Calculated properties

According to PBEsol, Zr at the Hf position (next to 10 Hf and 2 In) in InHf5 in No. 189 (sublattice concentration 1/30) has a substitution energy of -0.05 eV. At the r²SCAN+D3(BJ) level, Sn at the Sb position (site 4 of 6) in ordered In0.625Al0.375Sb in No. 38 (sublattice concentration 1/16) (remark: doubtful: it includes the strain energy of another functional's geometry) shows a substitution energy of 1.01 eV. At the r²SCAN level, Ga at the In position (site 2 of 2) in indium orthovanadate-I (sublattice concentration 1/4) shows a substitution energy of 0.00 eV. At the r²SCAN level, Ba at the La position in PdRuLaSi2 in No. 119 (sublattice concentration 1/9) shows a substitution energy of 1.64 eV. According to PET-MAD-S 1.6 (machine-learned potential), Se substituting for As (site 2 of 2) in Ga7PAs2Sb4 in Cm (1 in 6) has a substitution energy of 0.09 eV. At the r²SCAN+SOC level, Ta at the Nb position in MoW6Nb in No. 65 (sublattice concentration 1/4) (remark: doubtful: it includes the strain energy of another functional's geometry) shows a substitution energy of -0.17 eV. According to HSE06, Te at the Sb position in Ca2RaSb2 in No. 164 (sublattice concentration 1/12) (remark: doubtful: it includes the strain energy of another functional's geometry) has a substitution energy of -0.33 eV. According to r²SCAN+SOC, Ti substituting for Nb in NbSi2 in P3112 (1 in 9) (remark: doubtful: it includes the strain energy of another functional's geometry) has a substitution energy of -0.04 eV.